Computed values

We ran PBEsol (partly with r2SCAN force constants) + T-matrix and Boltzmann transport on a substitutional vanadium impurity at the Si site in 4H-silicon carbide (P6$_3$mc) (4H, Si(k) site, charge state -1, 2 unpaired electrons, free-carrier scattering neglected, defect concentration 1 × 10²⁰ cm⁻³, directionally averaged) (remark: the same calculation in r2SCAN missed its lab check on dopants that give free carriers; the defect's scattering is probably a little low; leaves out scattering by the defect's spin or reorientation; from a small supercell, whose images affect the defect strongly; sensitive to a small gap between the defect's levels) and found that its lattice thermal conductivity κ$_L$ at 300 K including only the force-constant perturbation of the defect is 244 W/m-K.